PbCu$_{2}$SeTe$_{2}$ (space group Cmc2$_{1}$, No. 36) by r²SCAN → mass per unit volume 6.584 g cm⁻³, nearest-neighbor distance averaged over all atoms 2.519 Å, unit-cell parameter a 12.91 Å, b-axis lattice constant 7.330 Å, c-axis lattice parameter 7.128 Å, ⟨d⟩ from the Pb site to its 4 NNs 2.922 Å
ordered Cd$_{0.2}$Hg$_{0.4}$Zn$_{0.4}$Te (space group R3m, No. 160) by LDA → electron band mass 0.03 m0